First-principles data

| crystal | space group | case | lab value | theory | remark | result |
|---|---|---|---|---|---|---|
| tetragonal Ti₂CeSi₂Sb | P4mm | - | - | GGA-PBE | - | density 5.556 g/cm3; nearest-neighbor distance averaged over all atoms 2.750 Å; cell parameter a 3.992 Å; length of lattice vector c 7.760 Å; average distance from the Si site to its first coordination shell 2.757 Å |
| cubic InAg₂Mg | Fm3̄m | - | - | DFT-LDA | - | atomic volume 18 A^3/atom |
| tetragonal CoRu₇ | P4/mmm | - | - | GGA-PBE | - | density of states N(E) averaged over approximately EF ± 0.2 eV 1.123 states/eV per atom |
| rhombohedral Zn₇MgO₈ | R3m | ε_biax = -1% in the (101̄0) plane | - | DFT-LDA | - | directionally averaged hole effective mass (harmonic mean) 0.448 m0 |
| trigonal Hg₃SSeTe | P3m1 | - | - | SevenNet-0 (machine-learned potential) | without LO-TO splitting | highest-frequency Γ mode without LO–TO splitting 217 cm-1 |
| SnGeO4 | Cmmm | at 2.5 GPa | - | rigid-ion Morse (force field) | without LO-TO splitting | highest-frequency Γ mode without LO–TO splitting 931 cm-1 |
| trigonal SnHf₂O₆ | P3̄m1 | - | - | MACE-MPA-0 (machine-learned potential) | - | atomic volume 11 A^3/atom |
| rhombohedral NaKI₂ | R3̄m | ε_biax = +3% in the (0001) plane | - | GGA-PBEsol | without LO-TO splitting | highest-frequency Γ mode without LO–TO splitting 141 cm-1 |
| orthorhombic TiHf₃O₈ | C222 | - | - | LAK | - | computed band gap 3.6 eV |
| rhombohedral GaSc₃N₄ | R3̄m | - | - | SevenNet-l3i5 (machine-learned potential) | - | atomic volume 11 A^3/atom |
| tetragonal NiPtMn₂ | P4/mmm | - | - | RPBE | not the ground state; doubtful: it relaxed to a cell whose proportions differ from the given one's by over 8% | longitudinal sound velocity vl (polycrystalline) 4.689 km s⁻¹; isotropic aggregate VS 2.461 km s⁻¹; Debye temperature from elastic wave velocities 336.9 K |
| rhombohedral TaHfC₂ | R3̄m | - | - | GGA-PBE | - | atomic volume 12 A^3/atom |
| monoclinic Co₂LiNaO₄ | P2/m | - | - | GGA-PBE | - | atomic volume 9 A^3/atom |
| tetragonal perovskite barium metatitanate | - | ε_biax = +1.5% in the (001) plane | unstrained BaTiO3 (tetragonal, P4mm): smallest direct gap 3.05 eV (single crystal, 298 K, from k^2 extrapolation, optical absorption edge) | HSE | - | computed lowest direct band-gap energy E_dir 3.477 eV |
| rhombohedral NiCoV₂Si₈ | R3m | ε_biax = +1% in the (0001) plane | - | rev-vdW-DF2 | - | atomic volume 14 A^3/atom |
| TaCoAl10 | R-3 | - | - | GGA-PBE | - | atomic volume 15 A^3/atom |